| Compound | Symmetry | Case | Functional | Remark | Result |
|---|---|---|---|---|---|
| NbIr | P4/mmm | Sn substituting for Ir, 1 in 16 | r2SCAN+SOC | - | density of states within about 0.4 eV of the Fermi energy 0.717 states/eV per atom |
| Ti3Nb2W2N7 | P3m1, no. 156 | substitutional Hf on the W site (Hf_{W}) (site 2 of 2), 25% Hf substitution | r2SCAN+D3(BJ)-ATM+SOC | - | density of states within about 0.4 eV of the Fermi energy 0.425 states/eV per atom |
| MgZrAu6 | C2/m, no. 12 | neutral Au-on-Zr antisite defect (Au_{Zr}), supercell size: 32 atoms | TM | - | density of states within about 0.4 eV of the Fermi energy 0.375 states/eV per atom |
| RbPdCuF5 | Imma | neutral Pd-on-Cu antisite, 32-atom cell | HSE | - | density of states within about 0.4 eV of the Fermi energy 0.000 states/eV per atom; total spin moment per cell 1 Bohr magnetons; largest atomic spin magnetic moment 1.520 Bohr magnetons |
| MoIr3O8 | R-3, no. 148 | substitutional F on the O site (F_{O}) (next to 3 Ir), on 1 of 16 sublattice sites | GGA-PBEsol | - | density of states within about 0.4 eV of the Fermi energy 0.397 states/eV per atom |
| WSiGe | Cmmm, no. 65 | - | LAK | - | density of states within about 0.4 eV of the Fermi energy 0.134 states/eV per atom |
| Rh3Bi2S2 | I213, no. 199 | substitutional P on the S site (P_{S}), on 1 of 8 sublattice sites | MS-PBEl | - | density of states within about 0.4 eV of the Fermi energy 0.496 states/eV per atom |
| CuHf2Bi3 | P-4m2, no. 115 | neutral vacant Bi site (Va_{Bi}) (5-fold site), supercell size: 24 atoms | r²SCAN | - | density of states within about 0.4 eV of the Fermi energy 0.496 states/eV per atom |
| Ag2Al3 | R-3m | neutral Xe interstitial, 35-atom cell | GGA-PBEsol | - | density of states within about 0.4 eV of the Fermi energy 0.285 states/eV per atom |
| Co3Pd | P4/mmm | Au substituting for Pd, 1 in 8 | GGA-PBEsol | - | density of states within about 0.4 eV of the Fermi energy 1.100 states/eV per atom; spin polarization near the Fermi level -66.93 %; total spin moment per cell 43.3 Bohr magnetons; largest atomic spin magnetic moment 1.791 Bohr magnetons |
| IrCu2Al4 | Cmmm, no. 65 | - | r2SCAN+SOC | - | density of states within about 0.4 eV of the Fermi energy 0.210 states/eV per atom |
| C15 ZrCo2 | Fd-3m | neutral Co vacancy, 24-atom cell | v2-sregTM | - | density of states within about 0.4 eV of the Fermi energy 1.283 states/eV per atom |
| Sr2RhZn | R3m | neutral Zn vacancy, 28-atom cell | r²SCAN | - | density of states within about 0.4 eV of the Fermi energy 0.563 states/eV per atom |
| CoGa4Al | I4/mcm | neutral Ga vacancy, 24-atom cell | r2SCAN+rVV10 | - | density of states within about 0.4 eV of the Fermi energy 0.363 states/eV per atom |
| Sr2Pt4Al3Si | C222 | neutral Pt vacancy (site 3 of 3), 30-atom cell | r²SCAN | - | density of states within about 0.4 eV of the Fermi energy 0.473 states/eV per atom |
| Ag4Ni5 | C2/m | - | WC | - | density of states within about 0.4 eV of the Fermi energy 1.171 states/eV per atom; spin polarization near the Fermi level -52.72 %; largest atomic spin magnetic moment 0.573 Bohr magnetons |
| zeta′-Au5Sn | - | substitutional Sb on the Au site (Sb_{Au}) (next to 9 Au and 3 Sn), on 1 of 20 sublattice sites | HSE | doubtful | density of states within about 0.4 eV of the Fermi energy 0.227 states/eV per atom |
| Mn2PtNi9 | Cmmm, no. 65 | - | GGA-PBEsol | - | density of states within about 0.4 eV of the Fermi energy 1.357 states/eV per atom; spin polarization near the Fermi level -12.70 %; largest atomic spin magnetic moment 3.148 Bohr magnetons |
| WMo2Al | Fm-3m | Hg substituting for Al, 12.5% Hg | r²SCAN | - | density of states within about 0.4 eV of the Fermi energy 0.788 states/eV per atom |
| A15 Mo3Pt | Pm-3n, no. 223 | substitutional W on the Mo site (W_{Mo}), on 1 of 24 sublattice sites | HSEsol | - | density of states within about 0.4 eV of the Fermi energy 0.814 states/eV per atom |
| Ni6Cu2SnPb11 | Pm, no. 6 | - | HISS | - | density of states within about 0.4 eV of the Fermi energy 0.370 states/eV per atom |
| Sr4Au3Bi | I4/mmm, no. 139 | neutral Bi-on-Sr antisite defect (Bi_{Sr}), supercell size: 32 atoms | GGA-PBEsol | - | density of states within about 0.4 eV of the Fermi energy 0.458 states/eV per atom |
| Au3Cu | Pm-3m | Nb substituting for Cu, 1 in 8 | HSE12 | - | density of states within about 0.4 eV of the Fermi energy 0.348 states/eV per atom |
| A15 V3Au | - | substitutional As on the Au site (As_{Au}), on 1 of 8 sublattice sites | r²SCAN | - | density of states within about 0.4 eV of the Fermi energy 1.204 states/eV per atom |